DFT-LDA run on rhombohedral InY₃S₃Se₃ (No. 160) finished: volume = 24.5 Å³ per atom
DFT (PBE) run on monoclinic GaInSc₃N₅ (No. 8) (remark: doubtful: it includes the strain energy of another functional's geometry) finished: energy of formation = -1.24 eV per atom